At the HSE06 level, In6CdCu6BaO14 [R-3, no. 148] shows a net moment of 0.00 μB per atom.

According to r2SCAN, Mg3NiSi4P8 [C2] (remark: the magnetic order is undecided) has a net moment of 0.12 μB per atom.

At the HSE06 level, Mn5Si3 [P6_3/mcm, no. 193] (remark: the magnetic order is undecided) shows a net moment of 2.08 μB per atom.

According to r2SCAN, Li2PdS [F-43m] has a net moment of 0.00 μB per atom.

According to r2SCAN, yttrium monoselenide [R3m, no. 160] has a net moment of 0.00 μB per atom.

According to r2SCAN, ordered Cu2Cd0.5Zn0.5GeO4 [P1, no. 1] has a net moment of 0.00 μB per atom.

At the r2SCAN level, Al2ScN3 [Immm, no. 71] shows a net moment of 0.00 μB per atom.

According to r²SCAN+U, NiMgY2O6 [P2_1/c, no. 14] has a net moment of 0.00 μB per atom.